Computed values

[DFT-LDA] Ba2ScTaO6 (P4/mmm): volume = 13.5 Å³/atom